DFT results

Q: What does HSE06+D3 give for O1-nickel dioxide (ε = +1.6% along [1-100], all other strain components zero)?
A: The lowest optical phonon at the zone centre (negative if imaginary) is 567.2 cm⁻¹.

Q: What does r²SCAN give for RaSrSTe (R3m) (+3% uniaxial strain along [0001])?
A: The lowest optical phonon at the zone centre (negative if imaginary) is 64.04 cm⁻¹, the mean electronic relative permittivity is 4.875, the long-wavelength refractive index (mean over directions) is 2.208 and the birefringence (extraordinary less ordinary index) is 0.019.

Task: estimate the r²SCAN result for tetragonal CdGa2Ti (P4/mmm).
Answer: lowest optical phonon at the zone centre (negative if imaginary) 114.2 cm⁻¹

Task: estimate the r²SCAN result for tetragonal AgCdGeNaSe4 (I-4) ([100] axis strained uniaxially by -0.5%).
Answer: lowest optical phonon at the zone centre (negative if imaginary) 28.05 cm⁻¹

Task: estimate the r²SCAN result for tetragonal CaGe2PtSi (I4mm) (+2.4% biaxial (110) strain at constant perpendicular cell length).
Answer: lowest optical phonon at the zone centre (negative if imaginary) 94.43 cm⁻¹

Task: estimate the HSE06 result for Ti4PdHg (P4/mmm).
Answer: lowest optical phonon at the zone centre (negative if imaginary) 80.29 cm⁻¹

Task: estimate the PBEsol result for tetragonal NiTi2 (I4/mmm) (+2.4% biaxial (001) strain at constant perpendicular cell length).
Answer: lowest optical phonon at the zone centre (negative if imaginary) 161.8 cm⁻¹

Task: estimate the SevenNet-0+D3(BJ) (machine-learned potential) result for hexagonal Ga4SSe3 (P63mc) (biaxial ε_∥ = +2.4%, (0001) plane).
Answer: lowest optical phonon at the zone centre (negative if imaginary) 11.70 cm⁻¹

Task: estimate the rev-vdW-DF2 result for ilmenite-type magnesium metagermanate.
Answer: lowest optical phonon at the zone centre (negative if imaginary) 195.4 cm⁻¹, mean lattice thermal conductivity at 300 K 15.68 W/(m K), lattice thermal conductivity across the c axis at 300 K 16.59 W/(m K), lattice thermal conductivity along the c axis at 300 K 13.85 W/(m K) and mean lattice thermal conductivity at 300 K with a single isotope of each element 16.08 W/(m K)

Q: What does PBEsol give for hexagonal Ge2Hf6Ni (P-62m) ([0001] axis strained uniaxially by +0.5%)?
A: The lowest optical phonon at the zone centre (negative if imaginary) is 98.76 cm⁻¹.

Task: estimate the LDA result for orthorhombic ScGe2 (scandium digermanide) (Cmcm) ([001] axis strained uniaxially by +3.6%).
Answer: lowest optical phonon at the zone centre (negative if imaginary) 84.99 cm⁻¹

Q: What does LDA give for orthorhombic AsCdGeP (I212121)?
A: The lowest optical phonon at the zone centre (negative if imaginary) is 51.22 cm⁻¹.

Q: What does PBEsol give for TiNb3 (Immm)?
A: The lowest optical phonon at the zone centre (negative if imaginary) is 113.6 cm⁻¹.

Task: estimate the PET-OMAD-S (machine-learned potential) result for tetragonal AsCs2Mg2P (P4mm).
Answer: lowest optical phonon at the zone centre (negative if imaginary) 57.87 cm⁻¹

Task: estimate the r²SCAN result for trigonal Hf2N3Y (P-3m1) ([0001] axis strained uniaxially by -1%).
Answer: lowest optical phonon at the zone centre (negative if imaginary) 102.5 cm⁻¹

Task: estimate the PBEsol result for BaAuSn (Imm2).
Answer: lowest optical phonon at the zone centre (negative if imaginary) 43.97 cm⁻¹, electron-phonon coupling constant λ 0.306 and electrons' mean free path at 300 K 10.43 nm

Q: What does rVV10 give for trigonal HfS2Te2Zr (P-3m1) (+1.5% biaxial (0001) strain at constant perpendicular cell length)?
A: The lowest optical phonon at the zone centre (negative if imaginary) is 23.55 cm⁻¹.

Task: estimate the PBEsol result for orthorhombic CHfNb (Pmn21).
Answer: lowest optical phonon at the zone centre (negative if imaginary) 28.28 cm⁻¹, electron-phonon coupling constant λ 0.349 and electrons' mean free path at 300 K 6.275 nm

Q: What does LC-ωPBE give for hexagonal BaCaOSe (P63mc)?
A: The lowest optical phonon at the zone centre (negative if imaginary) is 51.01 cm⁻¹.

Q: What does HSE06 give for epsilon-Ag3Sn (Pmmn) (-1.5% uniaxial strain along [010])?
A: The lowest optical phonon at the zone centre (negative if imaginary) is 61.18 cm⁻¹.

Q: What does MACE-MPA-0 (machine-learned potential) give for hexagonal GeNSc2 (P63/mmc)?
A: The lowest optical phonon at the zone centre (negative if imaginary) is 79.97 cm⁻¹.

Task: estimate the MEAM (force field) result for L12 CoNi3 (Pm-3m) (+2.4% biaxial (001) strain at constant perpendicular cell length).
Answer: lowest optical phonon at the zone centre (negative if imaginary) 198.2 cm⁻¹

Q: What does PET-OMat-S (machine-learned potential) give for tetragonal Ag2CdTe4Ti (I-42m)?
A: The lowest optical phonon at the zone centre (negative if imaginary) is 31.65 cm⁻¹.

Q: What does MACE-MPA-0 (machine-learned potential) give for monoclinic Cd3LiNaO4 (Cm)?
A: The lowest optical phonon at the zone centre (negative if imaginary) is 52.17 cm⁻¹.